Simulation summary

Compound & Space group & Theory & Calculated direct band gap [eV] & Calculated band gap including spin-orbit coupling [eV] \\
\hline
orthorhombic SrCeHf₂O₇ & Imma & HSE06 & 2.74 & 2.55 \\